amorphous InGaZnO4 generated with a cooling rate of 270 K/ps, O atom (bonded to 2 In and 1 Ga at 1.81 to 2.18 Å), quenched, defect-free, sample ID 8 by r²SCAN with semicore states (remark: such values missed their lab check; a learned potential made the glass) -> NQCC C_Q for ¹⁷O 4.92 MHz
amorphous SiO2 with a surface OH density of 4.1 nm⁻², band of the bend of OH bonded to Hf and Si (one mode per cell) at the reacting site after the step O-H* + HfCl4 → O-HfCl3* + HCl, simulation cell of 1.5 nm² by DFT (PBEsol) (remark: not checked against measurements; one small patch, and a learned potential made the glass; the product may have lower forms) -> infrared intensity per cell for polarization perpendicular to the surface 90 km/mol